DFT results

Task: estimate the M05-2X result for indium incorporated on the lead sublattice (In$_{Pb}$) (next to 6 Se) in ordered PbS$_{0.4}$Se$_{0.6}$ (space group C2/m, no. 12) (1 out of 15) (remark: doubtful).
Answer: total magnetization of the cell 0.500 Bohr magnetons and highest spin moment of any atom 0.154 Bohr magnetons